DFT results

We ran HSE06 hybrid DFT on P at the S position (P<sub>S</sub>) (next to 4 Zn) in MgZn<sub>2</sub>S<sub>3</sub> (space group No. 157) (substitution level 1/18) and found that its calculated maximum gap around the Fermi energy is 2.965 eV, its calculated occupied-unoccupied gap is 0.000 eV, its total spin magnetic moment of the cell is 1 μ_B and its maximum local spin moment is 0.242 μ_B.
When In at the Pb position (In<sub>Pb</sub>) in BaPbTi<sub>2</sub>O<sub>6</sub> (space group No. 38) (substitution level 1/4) is calculated with HSE06 hybrid DFT, the calculated maximum gap around the Fermi energy is 1.713 eV, the calculated occupied-unoccupied gap is 1.688 eV, the total spin magnetic moment of the cell is 1 μ_B and the maximum local spin moment is 0.238 μ_B.
We ran DFT-LDA on NbI5 (space group P21/c) and found that its calculated maximum gap around the Fermi energy is 0.215 eV and its calculated occupied-unoccupied gap is 0.215 eV. Experimentally, NbI5 (phase not stated) has a band gap of 1.0 eV.
When the neutral Fe vacancy (V<sub>Fe</sub>) in langasite Ba<sub>3</sub>Fe<sub>3</sub>Si<sub>2</sub>TaO<sub>14</sub> (cell size N<sub>atoms</sub> = 46) is calculated with DD-r2SCANH (remark: not the ground state), the calculated maximum gap around the Fermi energy is 2.049 eV, the calculated occupied-unoccupied gap is 2.049 eV, the total spin magnetic moment of the cell is 22 μ_B and the maximum local spin moment is 4.124 μ_B.